bare W(110), reaction MoOF4 → MoF4* + O* at a full inhibitor layer of butanethiol (bound by BuSH → C4H9S* + ½ H2; 6.1 per nm²), less one molecule per cell,, 1.48 nm² cell / optB88-vdW//r2SCAN+rVV10 (remark: not checked against measurements; the reference layer relaxed to a lower form; the top may be a constrained point on the way into the layer) / transition-state energy referenced to the reactants at infinite separation: -1.42 eV / ΔETS, inhibited minus uninhibited surface, each at its best site: 2.21 eV
amorphous Si3N4 with 4.3 F and 4.3 NH per nm², tetrakis(tert-butoxo)hafnium adsorbed, 1.16 nm² cell, gas at 10 Pa / transition-state theory on optB88-vdW//r2SCAN+rVV10 (remark: not checked against measurements; crowded by its periodic images; one patch of a glass that a learned potential made; the slab has a lower form) / log₁₀ of the equilibrium fractional surface coverage of the undissociated molecule at 250 °C, reactions excluded: -2.1
disordered RuO2 adlayer on Ru(0001) with surface OH coverage of 3.8 per nm² (model of native RuOx on Ru), trimethylaluminium adsorbed, 1.57 nm² surface unit cell, gas-phase pressure of 10 Pa / transition-state theory on r2SCAN+rVV10 (remark: not checked against measurements; a lower, reacted state exists; includes a change of the surface's moments; includes a rearrangement of the surface; one patch of a glass that a learned potential made) / log₁₀ of the equilibrium fractional surface coverage of the undissociated molecule at 250 °C, reactions excluded: 0.0
α-cristobalite SiO2(101) with 4.9 Si-H per nm², (1-ethyl-1,4-cyclohexadiene)(ethylbenzene)ruthenium adsorbed, 1.63 nm² cell / rev-vdW-DF2//r2SCAN+rVV10 (remark: not checked against measurements) / molecular E_ads, negative for exothermic adsorption: -0.60 eV